## wurtzite GaN [P63mc], In on Ga's site next to Mg on Ga's site, charge 0, spin 1/2, about C1 symmetry, nucleus: Ga with 4 N at 1.91 to 1.96 Å, 1.91 Å from the atom with the most spin, the 3rd highest in isotropic coupling's size of 3 such
PBEsol on HSE06 geometries results
remark: may not be the lowest state of this charge; the cell is far too small for this state; not a gapped ground state in this method; sensitive to the k-mesh
⁶⁹Ga quadrupolar coupling constant C_Q: -9.17 MHz
∫(ρ↑ − ρ↓) dV over the atom's Voronoi cell: 0.000 electrons

## α-Al2O3 [R-3c], Ga on Al's site next to Mg on Al's site, charge +1, spin 1, about C1 symmetry, nucleus: Ga with 6 O at 1.90 to 2.06 Å, part of the defect, 4.86 Å from the atom with the most spin
DD-PBE0 on HSE06 geometries results
⁶⁹Ga quadrupolar coupling constant C_Q: 9.98 MHz
∫(ρ↑ − ρ↓) dV over the atom's Voronoi cell: 0.001 electrons

## IGZO [P2/m], substitutional tungsten on the indium site, Ga and Zn ordered in rows, charge +2, spin 1/2, on the In site with 6 O at a mean 2.19 Å, about Ci symmetry, nucleus: Ga with 5 O at 1.86 to 2.11 Å, 3.64 Å from the atom with the most spin, mean of 2 alike
r2SCAN on HSE06 geometries results
remark: sensitive to the k-mesh
⁶⁹Ga quadrupolar coupling constant C_Q: 20.6 MHz
∫(ρ↑ − ρ↓) dV over the atom's Voronoi cell: 0.003 electrons

## monoclinic gallium(III) oxide, substitutional beryllium on the gallium site, charge 0, spin 1/2, on the Ga site with 4 O at a mean 1.84 Å, about Cs symmetry, nucleus: Ga with 6 O at 1.92 to 2.09 Å, 2.09 Å from the atom with the most spin, mean of 2 alike
HSE06 results
⁶⁹Ga quadrupolar coupling constant C_Q: 20.3 MHz
asymmetry parameter η: 0.18
∫(ρ↑ − ρ↓) dV over the atom's Voronoi cell: -0.007 electrons
s contribution to the site's PAW-sphere spin magnetisation: -0.003 electrons
local p-channel spin population (PAW-sphere projection): -0.006 electrons

## ordered Hf0.5Zr0.5O2 [Pc], substitutional gallium on the hafnium site next to a vacancy on the oxygen sublattice, polar orthorhombic phase, Hf and Zr in alternate (001) planes, charge +2, spin 1/2, on the O site with 2 Hf and 1 Zr at a mean 2.11 Å, about C1 symmetry, nucleus: Ga with 5 O at 1.88 to 2.12 Å, part of the defect, 2.01 Å from the atom with the most spin
r2SCAN on HSE06 geometries results
remark: the sign means little, as η is near 1
⁶⁹Ga quadrupolar coupling constant C_Q: 17.7 MHz

## monoclinic ZrO2 [P21/c], Ga on Zr's site next to a vacancy of O, charge 0, spin 1/2, on the O site with 3 Zr at a mean 2.09 Å, about C1 symmetry, nucleus: Ga with 5 O at 1.91 to 2.10 Å, part of the defect, 4.29 Å from the atom with the most spin
r2SCAN on HSE06 geometries results
remark: this charge is never the stable one
⁶⁹Ga quadrupolar coupling constant C_Q: 27.3 MHz
∫(ρ↑ − ρ↓) dV over the atom's Voronoi cell: 0.114 electrons